NbVCO in R3m by MACE-MPA-0 (machine-learned potential) (remark: doubtful: it relaxed to a cell whose proportions differ from the given one's by over 8%; without LO-TO splitting) → top optical phonon 448 cm⁻¹
Ti₂NCl in P-3m1 by DFT (PBEsol) (remark: without LO-TO splitting) → top optical phonon 585 cm⁻¹
HfWN₂ in P-6m2 by PET-OMAD-S (machine-learned potential) (remark: without LO-TO splitting) → top optical phonon 587 cm⁻¹
In₂Ga₂AlP₅ in R3m by PET-OMAD-S (machine-learned potential) (remark: without LO-TO splitting) → top optical phonon 433 cm⁻¹
Tl₃InGa₂C₃ in P-62m by MACE-MPA-0 (machine-learned potential) (remark: doubtful: it relaxed to a cell whose proportions differ from the given one's by over 8%; without LO-TO splitting) → top optical phonon 597 cm⁻¹
Ru3Ga in P63/mmc by MACE-MPA-0 (machine-learned potential) (remark: without LO-TO splitting) → top optical phonon 208 cm⁻¹
TaNbN₂ in P-6m2 by PET-OMAD-S (machine-learned potential) (remark: without LO-TO splitting) → top optical phonon 663 cm⁻¹
TaVN2 in Imm2 by SevenNet-l3i5 (machine-learned potential) (remark: without LO-TO splitting) → top optical phonon 531 cm⁻¹
Ge5S2Te3 in Cm by PET-MAD-S 1.6 (machine-learned potential) (remark: without LO-TO splitting) → top optical phonon 273 cm⁻¹
ScZnAlO₄ in R3m by DFT (PBEsol) (remark: without LO-TO splitting) → top optical phonon 773 cm⁻¹
VSnH in P-6m2 by MACE-MPA-0 (machine-learned potential) (remark: doubtful: it relaxed to a cell whose proportions differ from the given one's by over 8%; without LO-TO splitting) → top optical phonon 1226 cm⁻¹
In₂TeSe in R3m by MACE-MPA-0+D3(BJ) (machine-learned potential) (remark: without LO-TO splitting) → top optical phonon 202 cm⁻¹
ZrMoN₂ in P-6m2 by DFT (PBEsol) (remark: without LO-TO splitting) → top optical phonon 564 cm⁻¹
Na₄MgTe₂Cl₂ in I4/mmm by r2SCAN meta-GGA (remark: without LO-TO splitting) → top optical phonon 299 cm⁻¹
In₃TeSeS in P3m1 by PET-OMat-S (machine-learned potential) (remark: without LO-TO splitting) → top optical phonon 167 cm⁻¹
CrPtTe₂ in P-3m1 by PET-OMat-S (machine-learned potential) (remark: without LO-TO splitting) → top optical phonon 183 cm⁻¹
HfZrN₂ in P-6m2 by DFT (PBE) (remark: without LO-TO splitting) → top optical phonon 631 cm⁻¹
Cd₃ZnSe₄ in Cm by PET-OMAD-S+D3(BJ) (machine-learned potential) (remark: without LO-TO splitting) → top optical phonon 209 cm⁻¹
Co2InSb in C2/m by MACE-MPA-0 (machine-learned potential) (remark: without LO-TO splitting) → top optical phonon 226 cm⁻¹
NiCuSe₂S₂ in P2/m by MACE-MPA-0 (machine-learned potential) (remark: without LO-TO splitting) → top optical phonon 366 cm⁻¹
PdNiGeSi in Pmc2₁ by PET-OMat-S (machine-learned potential) (remark: without LO-TO splitting) → top optical phonon 336 cm⁻¹
RuCuAl4 in P4/mmm by PET-OMAD-S (machine-learned potential) (remark: without LO-TO splitting) → top optical phonon 315 cm⁻¹
SnGe₄STe₄ in R3m by PET-OMat-S (machine-learned potential) (remark: without LO-TO splitting) → top optical phonon 226 cm⁻¹
CoPt3Ni2 in P4/mmm by DFT (PBEsol) (remark: without LO-TO splitting) → top optical phonon 252 cm⁻¹
Cd₄HgS₅ in R3m by DFT (PBEsol) (remark: without LO-TO splitting) → top optical phonon 294 cm⁻¹
LiAg₂ in P-3m1 by DFT (PBEsol) (remark: without LO-TO splitting) → top optical phonon 384 cm⁻¹
BiSb₃Se₃Te₃ in Pm by PET-MAD-S 1.6+D3(BJ) (machine-learned potential) (remark: without LO-TO splitting) → top optical phonon 184 cm⁻¹
Ti₅Nb in Cm by MACE-MPA-0 (machine-learned potential) (remark: without LO-TO splitting) → top optical phonon 203 cm⁻¹
Ca2SnGe in Amm2 by PET-OMat-S (machine-learned potential) (remark: without LO-TO splitting) → top optical phonon 192 cm⁻¹
CdHgSTe in P3m1 by DFT-LDA (remark: without LO-TO splitting) → top optical phonon 268 cm⁻¹
Sn₂SSe₃ in P2₁/m by PET-OMAD-S+D3(BJ) (machine-learned potential) (remark: doubtful: it relaxed to a cell whose proportions differ from the given one's by over 8%; without LO-TO splitting) → top optical phonon 295 cm⁻¹
In4AlP2As3 in C2 by PET-OMAD-S (machine-learned potential) (remark: without LO-TO splitting) → top optical phonon 402 cm⁻¹